Calculated properties

Formula  Space group  Functional  Result
tetragonal ScZrGe  I4/mmm  r2SCAN  4p orbital population per Ge atom (occupied states) 3.3; centre of gravity of the occupied Ge 4p states with respect to the Fermi energy -2.67 eV
monoclinic Sc₄Pd₂Pt₃  C2/m  r2SCAN  Fermi-level density of states 0.54 per eV per atom